According to r2SCAN+rVV10, MgRu3Si4 (space group P-1) has a ΔHf of -0.62 eV atom⁻¹.
At the r2SCAN level, the (331) facet of BeNi2Si (space group Fm-3m) (no spin) shows an electron work function of 4.81 eV.
According to the study of doping limits (r2SCAN, against HSE06's band edges), O5Pm2SeY2 (space group P-3m1) has a p-type dopability limit above the valence band edge of 0.27 eV and an E_CBM − E_pin for n-type doping of -0.43 eV.
At the r2SCAN+rVV10 level, C4K (space group Pmma) shows a ΔHf of 0.03 eV atom⁻¹.